* orthorhombic C2 V2 Zr1 (space group Immm): rev-vdW-DF2 density of states within about 0.2 eV of the Fermi level 0.383 states/eV per atom
* trigonal Ir2 Ni1 (space group P-3m1), +0.75% biaxial strain in the (11-20) plane: r²SCAN density of states within about 0.2 eV of the Fermi level 1.199 states/eV per atom, mean Fermi velocity 4.205 10⁵ m/s, energy relative to the unstrained cell 3.038 meV/atom, mean in-plane stress, positive in tension 4.768 GPa
* rock-salt vanadium(III) nitride (space group Fm-3m), at 8 GPa: HSE06 density of states within about 0.2 eV of the Fermi level 0.593 states/eV per atom, mean Fermi velocity 6.308 10⁵ m/s
* monoclinic C3 Cr2 V2 (space group C2/m): MS2 density of states within about 0.2 eV of the Fermi level 0.644 states/eV per atom
* orthorhombic Ag1 Cu1 In1 Ni1 (space group Pmm2): LDA density of states within about 0.2 eV of the Fermi level 0.444 states/eV per atom
* tetragonal Bi2 Cd4 O1 (space group I4/mmm): GGA-PBEsol density of states within about 0.2 eV of the Fermi level 0.325 states/eV per atom
* tetragonal Ag1 Al1 Rh1 Ti1 (space group I-4m2), on the lattice of TiCoAgAl: vdW-DF-cx density of states within about 0.2 eV of the Fermi level 0.814 states/eV per atom, mean Fermi velocity 2.623 10⁵ m/s
* Mg3Pt2Al4 (space group C2/m), on the lattice of Mg3Pt2Ga4: TPSS density of states within about 0.2 eV of the Fermi level 0.293 states/eV per atom
* hexagonal Ag1 Cu1 Mg3 Rh1 Y3 (space group P-6): MN12-SX (remark: doubtful) density of states within about 0.2 eV of the Fermi level 0.677 states/eV per atom
* rhombohedral Co3 Ir1 Zr2 (space group R-3m): GGA-PBEsol density of states within about 0.2 eV of the Fermi level 1.175 states/eV per atom
* tetragonal Ge1 In1 Mn2 (space group P4/mmm): LDA density of states within about 0.2 eV of the Fermi level 0.627 states/eV per atom, mean Fermi velocity 2.989 10⁵ m/s, spin polarisation near the Fermi level -18.45 %, largest spin moment on one atom 1.806 μB
* tetragonal Co3 Ru1 Sc4 (space group P4/mmm): r²SCAN (remark: doubtful: the k-mesh, or the interpolation on it, may be too coarse) density of states within about 0.2 eV of the Fermi level 0.311 states/eV per atom